Calculated properties

Crystal & Case & Theory & Remark & Result \\
\hline
clean TiN(100) surface & reaction C2H5O* → C2H4O + H* at a full inhibitor layer of ethanol (bound by EtOH → C2H5O* + ½ H2; 6.7 per nm²), A = 1.78 nm² per cell & rev-vdW-DF2//r2SCAN+rVV10 & r2SCAN+rVV10 missed its lab check on layers' densities and losses; a structure isn't fully relaxed; an approximate top, which may be no true saddle; the reference surface relaxed to a lower form; the saddle may be that of another motion & activation energy Ea 2.77 eV \\
Ru(0001) (clean surface) & reaction C5H14NSi* → CH2* + C4H12NSi* at a full inhibitor layer of (dimethylamino)trimethylsilane (bound by SiMe3(NMe2) → SiC5H14N* + ½ H2; 1.9 per nm²), A = 1.57 nm² per cell & rev-vdW-DF2//r2SCAN+rVV10 & r2SCAN+rVV10 missed its lab check on layers' densities and losses; a lower path may exist & activation energy Ea 0.23 eV \\
hydroxylated monoclinic HfO2(-111) surface with 2.3 terminal and 2.3 bridging OH groups per nm² & reaction O-H* + Ru(EtCp)2 → O-Ru(EtCp)* + EtCpH (Ru(EtCp)2 = bis(ethylcyclopentadienyl)ruthenium), A = 1.31 nm² per cell & r2SCAN+rVV10 & this method missed its lab check on barriers & surface reaction barrier starting from the adsorbed state 2.06 eV; ETS − E(separated reactants) 0.92 eV \\
amorphous MoO3 surface bearing 4.1 OH groups per square nanometer, a model of the native oxide on Mo metal & reaction Ru(cymene)(chd) → Ru(cymene)* + chd (Ru(cymene)(chd) = (1,3-cyclohexadiene)(p-cymene)ruthenium), A = 1.46 nm² per cell & rev-vdW-DF2//r2SCAN+rVV10 & r2SCAN+rVV10 missed its lab check on barriers; a lower path may exist; from a constrained structure, not a true saddle; its electronic state is in doubt; one patch of a glass that a learned potential made & surface reaction barrier starting from the adsorbed state 1.64 eV; ETS − E(separated reactants) 0.05 eV \\
Pt(111) (clean surface) & reaction C4H7O* + H2O → butanal + OH* at a full inhibitor layer of butanal (bound by butanal → C4H7O* + ½ H2; 5.4 per nm²), A = 1.67 nm² per cell & optB88-vdW//r2SCAN+rVV10 & r2SCAN+rVV10 missed its lab check on layers' densities and losses & surface reaction barrier starting from the adsorbed state 1.67 eV; ETS − E(separated reactants) 1.56 eV; energy change of reaction from isolated reactants to adsorbed products 0.89 eV \\
Si(110):H with one Si–H bond per top-layer atom & reaction Si-H* + GeCl4 → Si-GeCl3* + HCl, A = 1.25 nm² per cell & HSE06-D3(BJ)//r2SCAN+rVV10 & r2SCAN+rVV10 missed its lab check on barriers & surface reaction barrier starting from the adsorbed state 2.34 eV; ETS − E(separated reactants) 1.91 eV \\
hydroxylated hexagonal La2O3(0001) (10.0 OH/nm²) & reaction O-H* + MoO2Cl2 → O-MoOCl2(OH)*, A = 1.20 nm² per cell & rev-vdW-DF2//r2SCAN+rVV10 & r2SCAN+rVV10 missed its lab check on barriers; a higher saddle may lie on the way; includes a surface proton's move; other bonds change too; the saddle may be that of another motion; the slab has a lower form; the surface has many forms, and lower ones may exist & surface reaction barrier starting from the adsorbed state 0.89 eV \\
Cu(110) (clean surface) & reaction C5H14NSi* → CH2* + C4H12NSi* at a full inhibitor layer of (dimethylamino)trimethylsilane (bound by SiMe3(NMe2) → SiC5H14N* + ½ H2; 1.9 per nm²), A = 1.08 nm² per cell & RPBE//r2SCAN+rVV10 & r2SCAN+rVV10 missed its lab check on layers' densities and losses; the saddle may be that of another motion & activation energy Ea 1.51 eV \\
bare Rh(111) & reaction Ru(EtCp)2 → Ru(EtCp)* + EtCp* (Ru(EtCp)2 = bis(ethylcyclopentadienyl)ruthenium) at a full inhibitor layer of aniline (bound by aniline → C6H6N* + ½ H2; 3.0 per nm²), 0.99 nm² cell & r2SCAN+rVV10 & not checked against measurements; an unconfirmed saddle; crowded by its periodic images; r2SCAN+rVV10's magnetism here may be an artefact; the inhibitors move aside, over an unknown barrier & surface reaction barrier starting from the adsorbed state 4.05 eV \\
(0001) face of beta-Si3N4 with a mixed termination of 6.0 Cl and 6.0 NH per square nanometre & reaction N-H* + HfCp(NMe2)3 → N-Hf(C5H5)(NMe2)2* + HNMe2 (HfCp(NMe2)3 = (cyclopentadienyl)tris(dimethylamido)hafnium), A = 1.50 nm² per cell & optB88-vdW//r2SCAN+rVV10 & r2SCAN+rVV10 missed its lab check on barriers; a higher saddle may lie on the way; an unconfirmed saddle & surface reaction barrier starting from the adsorbed state 3.35 eV; ETS − E(separated reactants) 2.55 eV \\
a-SiO2 with a Si-CH3 coverage of 4.1 nm⁻² & reaction RuCp2 → Ru(C5H5)* + C5H5* (opening one of the surface's Si-O bonds; RuCp2 = bis(cyclopentadienyl)ruthenium), A = 1.45 nm² per cell & HSE06-D3(BJ)//r2SCAN+rVV10 & r2SCAN+rVV10 missed its lab check on barriers; may include the release of crowding strain; one patch of a glass that a learned potential made; the saddle may be that of another motion; the slab may have a lower form & surface reaction barrier starting from the adsorbed state 4.63 eV; ETS − E(separated reactants) 4.01 eV \\
amorphous InGaZnO4 surface bearing 6.9 OH groups per nm² & reaction HfCp(NMe2)3 → Hf(C5H5)(NMe2)2* + NMe2* (with further changes of bonds; HfCp(NMe2)3 = (cyclopentadienyl)tris(dimethylamido)hafnium), A = 1.16 nm² per cell & HSE06-D3(BJ)//r2SCAN+rVV10 & r2SCAN+rVV10 missed its lab check on barriers; a lower path may exist; crowded by its periodic images; one patch of a glass that a learned potential made; the slab has a lower form & surface reaction barrier starting from the adsorbed state 1.29 eV; ETS − E(separated reactants) -1.18 eV \\